First-principles data

Q: What does r2SCAN+rVV10 with HSE06 band edges give for cubic HfC (100) deposited on cubic CuI (110) (remark: this method failed a lab check: a barrier's change between two metals on one substrate)?
A: The E$_c$ − E$_F$ at the interface is 1.97 eV and the E$_F$ − E$_v$ at the interface is 0.584 eV.

Q: What does r2SCAN+rVV10 with HSE06 band edges give for 1L-GaS in contact with Os (0001) (remark: this method failed a lab check: a barrier's change between two contacts, against spectra)?
A: The E$_c$ − E$_F$ at the interface is 0.740 eV and the E$_F$ − E$_v$ at the interface is 2.53 eV.

Q: What does r2SCAN+rVV10 with HSE06 band edges give for full-Heusler Co$_2$FeAl (111) deposited on hexagonal MoSe$_2$ (0001) (remark: this method failed a lab check: a barrier's change between two metals on one substrate)?
A: The E$_c$ − E$_F$ at the interface is 0.566 eV and the E$_F$ − E$_v$ at the interface is 0.835 eV.

Task: estimate the r2SCAN+rVV10 with HSE06 band edges result for B2 NdZn (100) deposited on orthorhombic ScAlN$_2$ (010) [wurtzite (10-10)] (remark: this method failed a lab check: a barrier's change between two metals on one substrate; 4f levels left out).
Answer: E$_c$ − E$_F$ at the interface 1.93 eV and E$_F$ − E$_v$ at the interface 2.28 eV

Task: estimate the r2SCAN+rVV10 with HSE06 band edges result for orthorhombic NiGe (001) deposited on orthorhombic CdP$_2$ (100) (remark: this method failed a lab check: a barrier's change between two metals on one substrate).
Answer: E$_c$ − E$_F$ at the interface 0.951 eV and E$_F$ − E$_v$ at the interface 1.17 eV

Q: What does r2SCAN+rVV10 with HSE06 band edges give for hexagonal ZrB$_2$ (0001) deposited on α-GaGeTe (0001) (remark: this method failed a lab check: a barrier's change between two metals on one substrate)?
A: The E$_c$ − E$_F$ at the interface is 0.540 eV and the E$_F$ − E$_v$ at the interface is 0.264 eV.

Task: estimate the r2SCAN+rVV10 with HSE06 band edges result for 1L-InSe in contact with Cu (111) (remark: this method failed a lab check: a barrier's change between two contacts, against spectra).
Answer: E$_c$ − E$_F$ at the interface 0.264 eV and E$_F$ − E$_v$ at the interface 2.15 eV

Task: estimate the r2SCAN+rVV10 with HSE06 band edges result for monoclinic MoO$_2$ (10-1) deposited on orthorhombic BaSiN$_2$ (010) (remark: this method failed a lab check: a barrier's change between two metals on one substrate).
Answer: E$_c$ − E$_F$ at the interface 3.72 eV and E$_F$ − E$_v$ at the interface 0.420 eV

Task: estimate the r2SCAN+rVV10 with HSE06 band edges result for Fm-3m Ag(100) on P4/nmm BiOF(001) (remark: this method failed a lab check: a barrier's change between two metals on one substrate).
Answer: E$_c$ − E$_F$ at the interface 0.663 eV and E$_F$ − E$_v$ at the interface 3.54 eV

Task: estimate the r2SCAN+rVV10 with HSE06 band edges result for orthorhombic ZrGe$_2$ (010) deposited on cubic LaP (100) (remark: this method failed a lab check: a barrier's change between two metals on one substrate).
Answer: E$_c$ − E$_F$ at the interface -0.456 eV and E$_F$ − E$_v$ at the interface 0.530 eV

Task: estimate the r2SCAN+rVV10 with HSE06 band edges result for delafossite PtCoO$_2$ (0001) deposited on monoclinic Y$_2$Si$_2$O$_7$ (010) (remark: this method failed a lab check: a barrier's change between two metals on one substrate).
Answer: E$_c$ − E$_F$ at the interface 3.03 eV and E$_F$ − E$_v$ at the interface 3.59 eV

Q: What does r2SCAN+rVV10 with HSE06 band edges give for hexagonal Cr$_2$AlC (0001) deposited on stannite-type Cu$_2$CdSnTe$_4$ (101) (remark: this method failed a lab check: a barrier's change between two metals on one substrate)?
A: The E$_c$ − E$_F$ at the interface is 0.551 eV and the E$_F$ − E$_v$ at the interface is -0.0384 eV.

Q: What does r2SCAN+rVV10 with HSE06 band edges give for Fm-3m TiC(100) on Fd-3m Si(100) (remark: this method failed a lab check: a barrier's change between two metals on one substrate)?
A: The E$_c$ − E$_F$ at the interface is 0.426 eV and the E$_F$ − E$_v$ at the interface is 0.690 eV.

Task: estimate the r2SCAN+rVV10 with HSE06 band edges result for hexagonal Re (0001) deposited on cubic ZrO$_2$ (111) (remark: this method failed a lab check: a barrier's change between two metals on one substrate).
Answer: E$_c$ − E$_F$ at the interface 1.34 eV and E$_F$ − E$_v$ at the interface 3.65 eV

Task: estimate the r2SCAN with HSE06 band edges result for Sm on ZnTe(001) (remark: this method failed a lab check: a barrier's change between two contacts on one III–V crystal; this method failed a lab check: a barrier's change between two nitrides or other such compounds on Si or Ge; 4f levels left out).
Answer: E$_c$ − E$_F$ at the interface 0.770 eV and E$_F$ − E$_v$ at the interface 1.19 eV

Task: estimate the r2SCAN+rVV10 with HSE06 band edges result for fcc Cu (110) deposited on cubic K$_2$Se (110), coincidence cell 3 (remark: this method failed a lab check: a barrier's change between two metals on one substrate).
Answer: E$_c$ − E$_F$ at the interface 0.442 eV and E$_F$ − E$_v$ at the interface 2.52 eV

Task: estimate the r2SCAN+rVV10 with HSE06 band edges result for 1L-SnSe in contact with Ag (111) (remark: this method failed a lab check: a barrier's change between two contacts, against spectra).
Answer: E$_c$ − E$_F$ at the interface 0.671 eV and E$_F$ − E$_v$ at the interface 0.874 eV

Task: estimate the r2SCAN+rVV10 with HSE06 band edges result for 1L-WSSe (S side down) in contact with Rh (100) (remark: this method failed a lab check: a barrier's change between two contacts, against spectra).
Answer: E$_c$ − E$_F$ at the interface 0.782 eV and E$_F$ − E$_v$ at the interface 1.15 eV

Task: estimate the r2SCAN+rVV10 with HSE06 band edges result for Fm-3m TiN(100) on P63/m AcBr3(10-11) (remark: this method failed a lab check: a barrier's change between two metals on one substrate).
Answer: E$_c$ − E$_F$ at the interface 0.665 eV and E$_F$ − E$_v$ at the interface 4.26 eV

Task: estimate the r2SCAN+rVV10 with HSE06 band edges result for orthorhombic CaAg (010) deposited on trigonal SrMg$_2$Bi$_2$ (0001) (remark: this method failed a lab check: a barrier's change between two metals on one substrate).
Answer: E$_c$ − E$_F$ at the interface 0.510 eV

Q: What does r2SCAN+rVV10 with HSE06 band edges give for CsCl-type VTc (110) deposited on cubic GaP (110) (remark: this method failed a lab check: a barrier's change between two metals on one substrate)?
A: The E$_c$ − E$_F$ at the interface is 1.00 eV and the E$_F$ − E$_v$ at the interface is 1.21 eV.

Q: What does r2SCAN with hybrid band edges give for the GaN/Al$_2$Be$_2$O$_5$ interface (remark: a learned potential made the glass; this method failed a lab check: barrier for electrons)?
A: The conduction band offset (barrier for electrons) is 2.78 eV.

Q: What does r2SCAN+rVV10 with HSE06 band edges give for C2/c Cu6Sn5(100) on Pm-3m SrZrO3(110) (remark: this method failed a lab check: a barrier's change between two metals on one substrate)?
A: The E$_c$ − E$_F$ at the interface is 1.39 eV and the E$_F$ − E$_v$ at the interface is 3.46 eV.

Task: estimate the r2SCAN with HSE06 band edges result for AlP (001) covered by Al (remark: this method failed a lab check: a barrier's change between two contacts on one III–V crystal; this method failed a lab check: a barrier's change between two nitrides or other such compounds on Si or Ge).
Answer: E$_c$ − E$_F$ at the interface 0.704 eV and E$_F$ − E$_v$ at the interface 1.55 eV